ScInZnSe₃ (010) surface (space group P2₁/m, monoclinic), 7.7-Å-thick slab by WC -> theoretical band gap 1.34 eV
Mn₂Ni₁₂InGa (space group I4/mmm, tetragonal) by SevenNet-0 (machine-learned potential) -> volume 11.6 Å³/atom
LaY₃As₄ (space group Cmmm, orthorhombic), neutral La self-interstitial, 32 atoms per supercell by r2SCAN -> density of states within about 0.4 eV of the Fermi level 0.229 states/eV per atom
Cu₂MnGeS₄ (space group Pmn2₁, orthorhombic), neutral missing Ge atom, 32-atom simulation cell, with respect to the elemental phases by SevenNet-l3i5 (machine-learned potential) -> formation energy 2.20 eV